[GGA-PBE] orthorhombic Ta2Nb3C5 in Immm, no. 71, [100] axis strained uniaxially by -1.5%: computed VBM–CBM gap = 0.00 eV
[GGA-PBEsol] trigonal GePbCSn in P3m1, no. 156: avg. Fermi velocity vF = 3.877 10⁵ m/s